Relaxed structures from a DFT study of S on C's site next to Ti on Si's site in SiC (P63mc)

They can include metastable forms and reference structures, such as a clean host or a free molecule. Learned potentials proposed many of the starting structures, and made any amorphous part.

A periodic cell (C199SSi199Ti, charge +2), relaxed in HSE06:
400
Lattice="15.3638 0 0 -7.6819 13.3055 0 0 0 20.1123" pbc="T T T"
Si 6.145 0.001 0.002
Si 9.219 0.001 0.002
Si -1.535 2.661 -0.001
Si 1.535 2.661 -0.001
Si 4.61 2.66 0.002
Si 7.682 2.661 0.002
Si 10.754 2.66 0.002
Si -3.072 5.323 0
Si 0 5.323 0
Si 3.072 5.323 0
Si 6.147 5.322 0.002
Si 9.217 5.322 0.002
Si -4.609 7.985 -0.001
Si -1.536 7.983 0
Si 1.536 7.983 0
Si 4.609 7.985 -0.001
Si -3.074 10.644 -0.001
Si 0 10.643 0
Si 3.073 10.644 -0.001
C 0 0 1.883
C 3.071 0 1.881
C 6.146 0.003 1.891
C 9.218 0.003 1.891
C 12.292 0 1.881
C -1.536 2.662 1.883
C 1.536 2.662 1.883
C 4.611 2.66 1.891
C 7.682 2.661 1.891
C 10.752 2.66 1.891
C -3.072 5.323 1.885
C 0 5.323 1.885
C 3.072 5.323 1.885
C 6.148 5.321 1.891
C 9.216 5.321 1.891
C -4.609 7.984 1.883
C -1.536 7.983 1.885
C 1.536 7.983 1.885
C 4.608 7.984 1.883
C 7.682 7.985 1.881
C -6.146 10.645 1.883
C -3.073 10.644 1.883
C 0 10.644 1.885
C 3.073 10.644 1.883
C 6.146 10.645 1.883
Si 0 1.773 2.509
Si 3.069 1.772 2.507
Si 6.149 1.776 2.519
Si 9.215 1.776 2.519
Si 12.294 1.772 2.507
Si -1.536 4.436 2.511
Si 1.535 4.436 2.511
Si 4.606 4.437 2.51
Si 7.682 4.432 2.519
Si 10.757 4.437 2.51
Si -3.072 7.097 2.511
Si 0 7.097 2.512
Si 3.072 7.097 2.511
Si 6.146 7.101 2.507
Si 9.218 7.101 2.507
Si -4.61 9.758 2.509
Si -1.537 9.757 2.511
Si 1.537 9.757 2.511
Si 4.61 9.758 2.509
Si 7.682 9.759 2.509
Si -6.147 12.418 2.509
Si -3.077 12.417 2.507
Si 0 12.416 2.51
Si 3.076 12.417 2.507
Si 6.147 12.418 2.509
C 0 1.772 4.401
C 3.067 1.771 4.397
C 6.15 1.777 4.43
C 9.214 1.777 4.43
C 12.296 1.771 4.397
C -1.536 4.435 4.404
C 1.536 4.435 4.404
C 4.607 4.437 4.403
C 7.682 4.43 4.43
C 10.757 4.437 4.403
C -3.073 7.097 4.404
C 0 7.097 4.405
C 3.073 7.097 4.404
C 6.146 7.103 4.397
C 9.218 7.103 4.397
C -4.611 9.759 4.401
C -1.537 9.757 4.404
C 1.537 9.757 4.404
C 4.611 9.759 4.401
C 7.682 9.759 4.402
C -6.147 12.418 4.402
C -3.079 12.416 4.397
C 0 12.416 4.403
C 3.078 12.416 4.397
C 6.147 12.418 4.402
Si 0 -0.001 5.021
Si -1.532 2.661 5.019
Si 1.532 2.661 5.019
Si 4.594 2.661 5.008
Si 10.77 2.661 5.008
Si -3.069 5.325 5.022
Si 0 5.323 5.023
Si 3.069 5.325 5.022
Si 6.139 5.336 5.008
Si 9.225 5.336 5.008
Si -4.608 7.987 5.019
Si -1.536 7.983 5.023
Si 1.536 7.983 5.023
Si 4.608 7.987 5.019
Si 7.682 7.989 5.019
Si -6.147 10.645 5.021
Si -3.076 10.642 5.019
Si 0 10.64 5.022
Si 3.075 10.642 5.019
Si 6.146 10.645 5.021
Si -4.614 13.303 5.019
Si -1.545 13.293 5.008
Si 1.545 13.293 5.008
Si 4.614 13.303 5.019
Si 7.682 2.661 5.052
C -1.529 2.658 6.906
C 1.529 2.658 6.906
C 4.579 2.653 6.892
C 10.785 2.653 6.892
C -3.07 5.324 6.913
C 0 5.322 6.911
C 3.07 5.324 6.913
C 6.137 5.353 6.892
C 9.226 5.353 6.892
C -4.609 7.992 6.906
C -1.537 7.984 6.911
C 1.536 7.984 6.911
C 4.608 7.992 6.906
C 7.682 7.989 6.908
C -6.147 10.646 6.909
C -3.079 10.64 6.906
C 0 10.642 6.913
C 3.079 10.64 6.906
C 6.147 10.646 6.909
C -7.682 13.304 6.909
C -4.614 13.303 6.908
C -1.559 13.283 6.892
C 1.558 13.283 6.892
C 4.613 13.303 6.908
C 7.682 2.661 7.058
Si 7.682 0.757 7.501
Si 1.531 0.886 7.537
Si 4.597 0.88 7.532
Si 10.767 0.88 7.532
Si 13.832 0.886 7.537
Si 0 3.549 7.536
Si 3.046 3.551 7.538
Si 6.033 3.614 7.501
Si 9.331 3.613 7.501
Si 12.317 3.551 7.538
Si -1.532 6.212 7.539
Si 1.532 6.212 7.539
Si 4.593 6.231 7.538
Si 7.682 6.224 7.532
Si 10.77 6.231 7.538
Si -3.072 8.87 7.536
Si 0 8.866 7.539
Si 3.072 8.87 7.536
Si 6.144 8.876 7.537
Si 9.219 8.876 7.537
Si -4.613 11.528 7.537
Si -1.547 11.508 7.538
Si 1.547 11.508 7.538
Si 4.613 11.528 7.537
Si 7.682 11.532 7.538
Ti 7.682 2.661 9.291
C 7.682 0.702 9.388
C 1.533 0.886 9.432
C 4.605 0.885 9.428
C 10.759 0.885 9.428
C 13.831 0.886 9.432
C 3.038 3.549 9.431
C 12.326 3.549 9.431
C 0 3.551 9.429
C 5.985 3.641 9.388
C 9.378 3.641 9.388
C -1.533 6.211 9.432
C 1.533 6.211 9.432
C 4.591 6.239 9.431
C 7.682 6.214 9.428
C 10.772 6.239 9.431
C -3.071 8.869 9.429
C 0 8.867 9.432
C 3.07 8.869 9.429
C 6.144 8.874 9.432
C 9.219 8.874 9.432
C -4.612 11.529 9.432
C -1.553 11.501 9.431
C 1.553 11.501 9.431
C 4.612 11.529 9.432
C 7.682 11.532 9.432
Si 4.556 2.658 10.045
Si 10.807 2.658 10.045
Si 6.122 5.37 10.045
Si 9.241 5.37 10.045
Si -1.566 13.262 10.045
Si 1.566 13.262 10.045
Si -1.518 2.659 10.053
Si 1.518 2.659 10.053
Si -3.064 5.328 10.052
Si 0 5.324 10.053
Si 3.064 5.328 10.052
Si -4.602 8.001 10.053
Si -1.536 7.983 10.053
Si 1.535 7.983 10.053
Si 4.602 8.001 10.053
Si 7.682 7.997 10.051
Si -3.084 10.63 10.053
Si 0 10.634 10.052
Si 3.084 10.63 10.053
Si 6.148 10.646 10.054
Si 9.215 10.646 10.054
Si -4.621 13.299 10.051
Si 4.621 13.299 10.051
Si 7.682 13.302 10.054
S 7.682 2.661 11.757
C 0 0 11.941
C -1.523 2.663 11.94
C 1.523 2.663 11.94
C 4.571 2.665 11.938
C 10.792 2.665 11.938
C -3.071 5.324 11.94
C 0 5.324 11.94
C 3.071 5.324 11.94
C 6.124 5.354 11.938
C 9.24 5.354 11.938
C -4.601 7.994 11.94
C -1.535 7.983 11.94
C 1.535 7.983 11.94
C 4.6 7.994 11.94
C 7.682 7.989 11.941
C -6.146 10.645 11.941
C -3.078 10.632 11.94
C 0 10.642 11.94
C 3.077 10.632 11.94
C 6.145 10.645 11.941
C -4.614 13.303 11.941
C -1.553 13.271 11.938
C 1.552 13.271 11.938
C 4.614 13.303 11.941
Si 5.944 1.658 12.632
Si 9.419 1.658 12.632
Si 0 1.771 12.576
Si 3.031 1.769 12.576
Si 12.333 1.769 12.576
Si -1.531 4.438 12.573
Si 1.531 4.438 12.573
Si 4.593 4.445 12.583
Si 10.771 4.445 12.583
Si 7.682 4.668 12.632
Si -3.068 7.1 12.573
Si 0 7.097 12.571
Si 3.068 7.1 12.573
Si 6.129 7.136 12.576
Si 9.235 7.136 12.576
Si -4.612 9.759 12.576
Si -1.537 9.752 12.573
Si 1.537 9.752 12.573
Si 4.612 9.759 12.576
Si 7.682 9.765 12.573
Si -6.152 12.415 12.573
Si -3.099 12.385 12.576
Si 0 12.4 12.583
Si 3.098 12.385 12.576
Si 6.152 12.415 12.573
C 0 1.773 14.465
C 3.068 1.773 14.464
C 6.133 1.767 14.468
C 9.231 1.767 14.468
C 12.296 1.773 14.464
C -1.536 4.435 14.463
C 1.536 4.435 14.463
C 4.608 4.436 14.467
C 10.755 4.436 14.467
C 7.682 4.45 14.468
C -3.073 7.097 14.463
C 0 7.097 14.462
C 3.072 7.097 14.463
C 6.144 7.101 14.464
C 9.22 7.101 14.464
C -4.61 9.758 14.465
C -1.537 9.757 14.463
C 1.537 9.757 14.463
C 4.61 9.758 14.465
C 7.682 9.759 14.463
C -6.147 12.418 14.463
C -3.076 12.415 14.464
C 0 12.418 14.467
C 3.076 12.415 14.464
C 6.147 12.418 14.463
Si 0 0 15.088
Si -1.531 2.664 15.091
Si 1.531 2.664 15.091
Si 4.59 2.668 15.102
Si 7.682 2.661 15.074
Si 10.774 2.668 15.102
Si -3.066 5.327 15.09
Si 0 5.324 15.087
Si 3.065 5.327 15.09
Si 6.13 5.336 15.102
Si 9.234 5.336 15.102
Si -4.605 7.987 15.091
Si -1.535 7.983 15.087
Si 1.535 7.983 15.087
Si 4.604 7.987 15.091
Si 7.682 7.99 15.09
Si -6.146 10.645 15.088
Si -3.074 10.639 15.091
Si 0 10.636 15.09
Si 3.074 10.639 15.091
Si 6.146 10.645 15.088
Si -4.615 13.303 15.09
Si -1.54 13.286 15.102
Si 1.54 13.286 15.102
Si 4.615 13.303 15.09
C 0 0 16.97
C 3.072 0 16.971
C 6.144 -0.001 16.975
C 9.219 -0.001 16.975
C 12.291 0 16.971
C -1.536 2.662 16.972
C 1.536 2.662 16.972
C 4.608 2.661 16.975
C 7.682 2.661 16.954
C 10.756 2.661 16.975
C -3.073 5.323 16.972
C 0 5.323 16.97
C 3.072 5.323 16.972
C 6.145 5.324 16.975
C 9.219 5.324 16.975
C -4.609 7.983 16.972
C -1.536 7.983 16.97
C 1.536 7.983 16.97
C 4.608 7.983 16.972
C 7.682 7.984 16.971
C -6.146 10.645 16.97
C -3.073 10.644 16.972
C 0 10.644 16.972
C 3.072 10.644 16.972
C 6.146 10.645 16.97
Si 1.535 0.887 17.601
Si 4.606 0.885 17.605
Si 7.682 0.886 17.601
Si 10.758 0.885 17.605
Si 13.829 0.887 17.601
Si 0 3.55 17.602
Si 6.144 3.549 17.601
Si 9.219 3.549 17.601
Si 3.069 3.55 17.605
Si 12.295 3.55 17.605
Si -1.535 6.21 17.602
Si 1.535 6.21 17.602
Si 4.606 6.212 17.605
Si 7.682 6.214 17.605
Si 10.758 6.212 17.605
Si -3.072 8.87 17.602
Si 0 8.869 17.602
Si 3.071 8.87 17.602
Si 6.145 8.872 17.601
Si 9.219 8.872 17.601
Si -4.61 11.53 17.601
Si -1.537 11.528 17.605
Si 1.537 11.528 17.605
Si 4.61 11.53 17.601
Si 7.682 11.532 17.601
C 1.536 0.888 19.49
C 4.609 0.887 19.492
C 7.682 0.89 19.491
C 10.755 0.887 19.492
C 13.828 0.888 19.49
C 0 3.549 19.49
C 3.074 3.548 19.494
C 6.147 3.547 19.491
C 9.216 3.547 19.491
C 12.29 3.548 19.493
C -1.537 6.21 19.491
C 1.536 6.21 19.491
C 4.61 6.209 19.494
C 7.682 6.21 19.492
C 10.754 6.209 19.493
C -3.072 8.87 19.49
C 0 8.871 19.491
C 3.072 8.87 19.49
C 6.145 8.871 19.49
C 9.219 8.871 19.49
C -4.609 11.531 19.49
C -1.536 11.533 19.494
C 1.536 11.533 19.494
C 4.609 11.531 19.49
C 7.682 11.532 19.489
Si 0 0 20.11
Si 3.071 -0.001 20.11
Si 12.293 -0.001 20.11
Si 7.682 7.986 20.11
Si -6.146 10.645 20.11
Si 6.146 10.645 20.11

A periodic cell (C199SSi199Ti, charge +1, net moment 1 μB), relaxed in HSE06:
400
Lattice="15.3638 0 0 -7.6819 13.3055 0 0 0 20.1123" pbc="T T T"
Si 0 0 -0.001
Si 3.071 -0.001 -0.001
Si 6.145 0.002 0.003
Si 9.219 0.002 0.002
Si -1.536 2.662 -0.001
Si 1.535 2.662 0
Si 4.609 2.661 0.003
Si 7.682 2.662 0.003
Si 10.754 2.661 0.002
Si -3.072 5.323 0.001
Si 0 5.323 0.001
Si 3.071 5.324 0.002
Si 6.146 5.323 0.003
Si 9.217 5.323 0.003
Si -4.609 7.985 0
Si -1.536 7.984 0.001
Si 1.536 7.984 0.001
Si 4.608 7.985 0
Si 7.682 7.986 -0.001
Si -6.146 10.645 -0.001
Si -3.073 10.644 0
Si 0 10.644 0.001
Si 3.073 10.644 -0.001
Si 6.146 10.645 -0.001
C 0 0 1.882
C 3.071 0 1.881
C 6.146 0.003 1.889
C 9.218 0.003 1.888
C 12.293 -0.001 1.88
C -1.536 2.662 1.882
C 1.535 2.662 1.883
C 4.611 2.661 1.889
C 7.682 2.662 1.888
C 10.753 2.66 1.888
C -3.072 5.323 1.885
C 0 5.323 1.885
C 3.072 5.323 1.885
C 6.147 5.321 1.889
C 9.216 5.321 1.889
C -4.609 7.984 1.883
C -1.536 7.984 1.885
C 1.536 7.984 1.885
C 4.608 7.984 1.883
C 7.682 7.985 1.881
C -6.146 10.645 1.882
C -3.073 10.644 1.883
C 0 10.644 1.885
C 3.073 10.644 1.882
C 6.146 10.645 1.882
Si 0 1.774 2.51
Si 3.07 1.773 2.508
Si 6.149 1.777 2.522
Si 9.214 1.777 2.522
Si 12.294 1.772 2.507
Si -1.536 4.436 2.513
Si 1.535 4.436 2.513
Si 4.607 4.437 2.512
Si 7.682 4.431 2.522
Si 10.756 4.437 2.512
Si -3.073 7.097 2.513
Si 0 7.097 2.514
Si 3.072 7.097 2.513
Si 6.146 7.1 2.508
Si 9.218 7.1 2.509
Si -4.61 9.758 2.511
Si -1.537 9.757 2.513
Si 1.537 9.758 2.513
Si 4.61 9.758 2.51
Si 7.682 9.759 2.511
Si -6.146 12.418 2.511
Si -3.076 12.418 2.509
Si 0 12.417 2.512
Si 3.076 12.417 2.507
Si 6.147 12.418 2.51
C 0 1.773 4.4
C 3.067 1.771 4.396
C 6.15 1.778 4.423
C 9.214 1.777 4.423
C 12.297 1.77 4.394
C -1.536 4.435 4.404
C 1.536 4.435 4.405
C 4.607 4.437 4.402
C 7.681 4.43 4.423
C 10.756 4.436 4.402
C -3.073 7.097 4.405
C 0 7.097 4.405
C 3.073 7.097 4.405
C 6.146 7.103 4.396
C 9.218 7.102 4.396
C -4.61 9.758 4.401
C -1.537 9.758 4.404
C 1.537 9.758 4.404
C 4.611 9.758 4.4
C 7.682 9.759 4.402
C -6.147 12.418 4.402
C -3.078 12.416 4.396
C 0 12.417 4.402
C 3.08 12.416 4.394
C 6.148 12.417 4.401
Si 0 -0.001 5.022
Si -1.534 2.659 5.021
Si 1.533 2.66 5.021
Si 4.597 2.659 5.011
Si 10.768 2.658 5.012
Si -3.072 5.323 5.025
Si -0.001 5.323 5.025
Si 3.071 5.324 5.025
Si 6.141 5.334 5.011
Si 9.222 5.332 5.014
Si -4.609 7.986 5.021
Si -1.536 7.984 5.025
Si 1.536 7.984 5.025
Si 4.609 7.987 5.021
Si 7.682 7.987 5.021
Si -6.146 10.645 5.023
Si -3.075 10.643 5.021
Si 0 10.644 5.025
Si 3.076 10.644 5.021
Si 6.147 10.645 5.023
Si -4.612 13.304 5.021
Si -1.543 13.298 5.014
Si 1.545 13.296 5.012
Si 4.613 13.303 5.02
Si 7.683 2.661 5.071
C 3.07 -0.001 6.909
C -1.529 2.658 6.906
C 1.53 2.659 6.906
C 4.581 2.655 6.889
C 10.784 2.652 6.885
C -3.071 5.323 6.913
C 0 5.322 6.912
C 3.07 5.324 6.914
C 6.137 5.35 6.889
C 9.224 5.348 6.89
C -4.608 7.99 6.907
C -1.536 7.984 6.912
C 1.536 7.984 6.912
C 4.608 7.991 6.907
C 7.682 7.987 6.909
C -6.146 10.645 6.91
C -3.078 10.641 6.907
C 0 10.643 6.913
C 3.079 10.64 6.906
C 6.148 10.645 6.909
C -7.681 13.304 6.909
C -1.556 13.288 6.89
C 1.559 13.285 6.885
C 4.615 13.303 6.908
C 7.688 2.657 7.026
Si 7.685 0.781 7.521
Si 1.534 0.886 7.537
Si 4.605 0.884 7.531
Si 10.761 0.883 7.529
Si 13.831 0.886 7.537
Si -0.001 3.548 7.537
Si 3.053 3.549 7.539
Si 12.308 3.547 7.538
Si 6.055 3.6 7.505
Si 9.312 3.599 7.52
Si -1.535 6.211 7.54
Si 1.533 6.212 7.54
Si 4.599 6.227 7.539
Si 7.683 6.214 7.531
Si 10.763 6.224 7.54
Si -3.073 8.871 7.537
Si 0 8.869 7.54
Si 3.073 8.872 7.537
Si 6.145 8.873 7.537
Si 9.219 8.873 7.537
Si -4.611 11.53 7.537
Si -1.545 11.518 7.54
Si 1.546 11.518 7.538
Si 4.612 11.529 7.537
Si 7.682 11.531 7.538
C 7.691 0.659 9.359
C 1.534 0.885 9.432
C 4.61 0.886 9.428
C 10.759 0.884 9.428
C 13.833 0.885 9.432
Ti 7.635 2.696 9.413
C 3.026 3.548 9.433
C 12.336 3.547 9.432
C -0.001 3.551 9.429
C 5.928 3.673 9.372
C 9.424 3.655 9.36
C -1.533 6.212 9.433
C 1.532 6.212 9.433
C 7.684 6.209 9.428
C 10.775 6.246 9.433
C 4.586 6.25 9.433
C -3.071 8.87 9.43
C 0 8.867 9.433
C 3.07 8.871 9.429
C 6.146 8.874 9.432
C 9.219 8.874 9.432
C -4.612 11.529 9.432
C -1.558 11.496 9.433
C 1.56 11.495 9.432
C 4.614 11.528 9.432
C 7.683 11.531 9.432
Si 4.553 2.664 10.04
Si 10.801 2.668 10.035
Si -3.067 5.325 10.047
Si 3.064 5.327 10.049
Si 9.25 5.347 10.035
Si 6.115 5.368 10.04
Si 7.683 7.989 10.048
Si 0.001 10.638 10.047
Si -4.613 13.302 10.048
Si -1.541 13.267 10.034
Si 1.551 13.264 10.034
Si 4.616 13.302 10.047
Si -1.518 2.659 10.051
Si 1.515 2.659 10.052
Si -0.001 5.323 10.051
Si -4.601 7.999 10.051
Si -1.536 7.984 10.051
Si 1.535 7.984 10.051
Si 4.6 8.003 10.052
Si -6.148 10.646 10.052
Si -3.082 10.63 10.051
Si 3.084 10.63 10.051
Si 6.149 10.646 10.052
Si -7.681 13.302 10.052
S 7.672 2.669 11.796
C 0 0 11.941
C -1.523 2.663 11.941
C 1.521 2.663 11.941
C 4.567 2.664 11.941
C 10.794 2.663 11.939
C -3.072 5.323 11.94
C -0.001 5.324 11.94
C 3.07 5.324 11.94
C 6.122 5.357 11.941
C 9.24 5.353 11.938
C -4.601 7.995 11.94
C -1.535 7.983 11.939
C 1.535 7.984 11.94
C 4.6 7.996 11.941
C 7.682 7.989 11.941
C -6.146 10.645 11.941
C -3.078 10.632 11.94
C 0 10.644 11.94
C 3.078 10.633 11.941
C 6.146 10.645 11.941
C -4.614 13.303 11.941
C -1.552 13.272 11.938
C 1.554 13.271 11.939
C 4.614 13.303 11.941
Si 5.941 1.657 12.636
Si 9.421 1.658 12.631
Si -0.001 1.771 12.575
Si 3.031 1.77 12.575
Si 12.331 1.77 12.573
Si -1.533 4.437 12.57
Si 1.531 4.437 12.571
Si 4.594 4.444 12.582
Si 10.768 4.442 12.58
Si 7.682 4.672 12.637
Si -3.069 7.099 12.57
Si -0.001 7.097 12.569
Si 3.068 7.101 12.571
Si 6.128 7.135 12.574
Si 9.235 7.132 12.572
Si -4.611 9.759 12.574
Si -1.537 9.753 12.57
Si 1.537 9.754 12.57
Si 4.611 9.76 12.575
Si 7.682 9.764 12.571
Si -6.151 12.415 12.571
Si -3.095 12.387 12.572
Si 0.001 12.405 12.58
Si 3.096 12.387 12.573
Si 6.151 12.416 12.571
C -0.001 1.773 14.465
C 3.066 1.774 14.465
C 6.128 1.767 14.475
C 9.231 1.768 14.47
C 12.296 1.773 14.465
C -1.536 4.435 14.462
C 1.535 4.436 14.463
C 4.608 4.437 14.47
C 10.754 4.436 14.468
C 7.68 4.456 14.476
C -3.073 7.097 14.462
C 0 7.097 14.461
C 3.072 7.098 14.463
C 6.143 7.103 14.465
C 9.22 7.102 14.464
C -4.61 9.759 14.465
C -1.537 9.758 14.462
C 1.536 9.758 14.462
C 4.61 9.759 14.465
C 7.682 9.759 14.462
C -6.147 12.418 14.462
C -3.077 12.415 14.464
C -0.001 12.419 14.468
C 3.076 12.415 14.465
C 6.147 12.418 14.462
Si 0 0 15.087
Si -1.532 2.663 15.089
Si 1.53 2.664 15.09
Si 4.588 2.668 15.103
Si 7.68 2.663 15.074
Si 10.773 2.668 15.101
Si -3.067 5.327 15.088
Si -0.001 5.325 15.085
Si 3.065 5.327 15.089
Si 6.129 5.338 15.104
Si 9.233 5.337 15.103
Si -4.605 7.988 15.089
Si -1.535 7.983 15.085
Si 1.534 7.984 15.085
Si 4.604 7.988 15.09
Si 7.682 7.99 15.089
Si -6.146 10.645 15.087
Si -3.074 10.64 15.089
Si 0 10.638 15.088
Si 3.073 10.64 15.089
Si 6.146 10.646 15.087
Si -4.615 13.303 15.089
Si -1.541 13.286 15.102
Si 1.54 13.287 15.101
Si 4.614 13.303 15.089
C 0 0 16.97
C 3.072 0 16.971
C 6.144 -0.001 16.977
C 9.219 0 16.975
C 12.291 0 16.971
C -1.537 2.662 16.972
C 1.535 2.663 16.972
C 4.606 2.662 16.977
C 7.681 2.662 16.955
C 10.756 2.662 16.975
C -3.073 5.323 16.972
C -0.001 5.323 16.97
C 3.071 5.323 16.972
C 6.143 5.325 16.977
C 9.219 5.325 16.977
C -4.609 7.984 16.972
C -1.537 7.984 16.97
C 1.535 7.984 16.97
C 4.608 7.984 16.972
C 7.682 7.985 16.971
C -6.146 10.645 16.97
C -3.073 10.644 16.972
C 0 10.645 16.972
C 3.072 10.645 16.972
C 6.146 10.645 16.97
Si 1.534 0.888 17.601
Si 4.605 0.886 17.605
Si 7.681 0.887 17.601
Si 10.758 0.886 17.605
Si 13.829 0.888 17.601
Si 6.144 3.55 17.602
Si 9.219 3.549 17.601
Si -0.001 3.551 17.602
Si 3.068 3.551 17.606
Si 12.294 3.551 17.605
Si -1.535 6.211 17.601
Si 1.534 6.211 17.601
Si 4.605 6.213 17.606
Si 7.681 6.214 17.605
Si 10.758 6.212 17.606
Si -3.072 8.87 17.601
Si -0.001 8.869 17.601
Si 3.071 8.87 17.602
Si 6.144 8.872 17.601
Si 9.219 8.872 17.601
Si -4.61 11.531 17.601
Si -1.537 11.528 17.605
Si 1.536 11.528 17.605
Si 4.61 11.531 17.601
Si 7.682 11.532 17.6
C 1.536 0.888 19.489
C 4.609 0.888 19.492
C 7.682 0.89 19.49
C 10.755 0.887 19.492
C 13.828 0.888 19.489
C 0 3.55 19.49
C 3.073 3.549 19.494
C 6.147 3.548 19.49
C 9.216 3.548 19.49
C 12.29 3.549 19.493
C -1.537 6.21 19.491
C 1.536 6.21 19.491
C 4.609 6.209 19.494
C 7.682 6.21 19.492
C 10.754 6.209 19.493
C -3.072 8.871 19.49
C 0 8.871 19.491
C 3.072 8.87 19.49
C 6.145 8.871 19.489
C 9.219 8.871 19.489
C -4.609 11.531 19.489
C -1.536 11.533 19.493
C 1.536 11.533 19.493
C 4.609 11.531 19.489
C 7.682 11.532 19.489
Si 12.293 -0.001 20.11
